Calculated properties

formula  space group  method  result
Cu3P4S3I3  Pnma  r²SCAN+rVV10  nearest-neighbour P–S distance 2.09 angstrom; nearest-neighbour Cu–P distance 2.17 angstrom; nearest-neighbour Cu–I distance 2.59 angstrom
K3Al2(PO4)3  Pna2_1  DFT (r2SCAN)  nearest-neighbour P–O distance 1.49 angstrom; nearest-neighbour Al–O distance 1.73 angstrom; nearest-neighbour K–O distance 2.63 angstrom
Cr2AlB2  P4/mbm  DFT (r2SCAN)  closest B–B contact distance 1.78 angstrom; nearest-neighbour Cr–B distance 2.18 angstrom; nearest-neighbour Al–B distance 2.24 angstrom
ScZr2Cu  Immm  DFT (r2SCAN)  nearest-neighbour Zr–Cu distance 2.75 angstrom; nearest-neighbour Sc–Cu distance 2.91 angstrom
ErZnTl  P6_3/mmc  DFT (r2SCAN)  nearest-neighbour Zn–Tl distance 2.66 angstrom; nearest-neighbour Er–Tl distance 3.22 angstrom
Ac2MgTiS6  C2/m  DFT (r2SCAN)  nearest-neighbour Ti–S distance 2.42 angstrom; nearest-neighbour Mg–S distance 2.53 angstrom; nearest-neighbour Ac–S distance 2.96 angstrom
CsUMoO6  Imma  r²SCAN+U  nearest-neighbour Mo–O distance 1.91 angstrom; nearest-neighbour U–O distance 2.06 angstrom; nearest-neighbour Cs–O distance 3.29 angstrom
Sc5HfPt6  Immm  DFT (r2SCAN)  nearest-neighbour Hf–Pt distance 2.79 angstrom; nearest-neighbour Sc–Pt distance 2.81 angstrom
BiAlSeCl4  I-4  r²SCAN+rVV10  nearest-neighbour Al–Cl distance 2.12 angstrom; nearest-neighbour Bi–Se distance 2.77 angstrom
C6H6AgN3O5  P-1  r²SCAN+rVV10  nearest-neighbour N–H distance 1.01 angstrom; nearest-neighbour C–H distance 1.08 angstrom; nearest-neighbour O–N distance 1.25 angstrom; nearest-neighbour C–O distance 1.26 angstrom; nearest-neighbour C–N distance 1.32 angstrom; closest C–C contact distance 1.37 angstrom
Cs3Rb2AgCl6  C2/m  r²SCAN+rVV10  nearest-neighbour Ag–Cl distance 2.84 angstrom; nearest-neighbour Rb–Cl distance 3.23 angstrom; nearest-neighbour Cs–Cl distance 3.35 angstrom
Bi2MnRhO8  Cmmm  DFT (r2SCAN)  nearest-neighbour Mn–O distance 1.93 angstrom; nearest-neighbour Rh–O distance 1.98 angstrom; nearest-neighbour Bi–O distance 2.13 angstrom
LiSr3Cd  Cmcm  DFT (r2SCAN)  nearest-neighbour Li–Sr distance 3.55 angstrom; nearest-neighbour Sr–Cd distance 3.55 angstrom
Li2CdPuCl8  P2/m  r²SCAN+U  nearest-neighbour Li–Cl distance 2.45 angstrom; nearest-neighbour Cd–Cl distance 2.52 angstrom; nearest-neighbour Pu–Cl distance 2.58 angstrom
Ac3Re2O10  C2/m  DFT (r2SCAN)  nearest-neighbour Re–O distance 1.87 angstrom; nearest-neighbour Ac–O distance 2.48 angstrom
Y5ScAl6  Immm  DFT (r2SCAN)  nearest-neighbour Sc–Al distance 2.97 angstrom; nearest-neighbour Y–Al distance 3.04 angstrom
Ba2Pt3AgZn4  P-4m2  DFT (r2SCAN)  nearest-neighbour Pt–Zn distance 2.58 angstrom; nearest-neighbour Ag–Zn distance 2.62 angstrom; nearest-neighbour Ba–Zn distance 3.43 angstrom
BaAgScSe3  Pnma  r²SCAN+rVV10  nearest-neighbour Ag–Se distance 2.62 angstrom; nearest-neighbour Sc–Se distance 2.68 angstrom; nearest-neighbour Ba–Se distance 3.22 angstrom
Cs3WCl7  P4/mbm  r²SCAN+U+rVV10  nearest-neighbour W–Cl distance 2.38 angstrom; nearest-neighbour Cs–Cl distance 3.42 angstrom
Sr4MgSi2N6  Fddd  DFT (r2SCAN)  nearest-neighbour Si–N distance 1.73 angstrom; nearest-neighbour Mg–N distance 2.16 angstrom; nearest-neighbour Sr–N distance 2.51 angstrom
Cu2Fe2Br7  C2/c  r²SCAN+U+rVV10  nearest-neighbour Cu–Br distance 2.39 angstrom; nearest-neighbour Fe–Br distance 2.41 angstrom
Cs2Mg3SnAs4  Cm  r²SCAN+rVV10  nearest-neighbour Mg–As distance 2.58 angstrom; nearest-neighbour Sn–As distance 2.61 angstrom; nearest-neighbour Cs–As distance 3.57 angstrom
KCoCl3  P6_3/mmc  r²SCAN+U  nearest-neighbour Co–Cl distance 2.45 angstrom; nearest-neighbour K–Cl distance 3.46 angstrom
K3CeTb2S6  C2/m  r²SCAN+rVV10  nearest-neighbour Tb–S distance 2.78 angstrom; nearest-neighbour Ce–S distance 2.85 angstrom; nearest-neighbour K–S distance 3.14 angstrom